DFT results

tin on gallium's site with extra hydrogen near the interface of amorphous SiO2 on amorphous InGaZnO4, model 2, at a depth of 2.5 Å in amorphous InGaZnO4 from interface 1 / DFT-r2SCAN (remark: one site in one model; includes a wider rearrangement of the stack; not checked against measurements) / reaction energy for defect passivation using H2 molecules as source or sink of atoms, Fermi level at the middle of the amorphous InGaZnO4 band gap (exothermic negative) -1.07 eV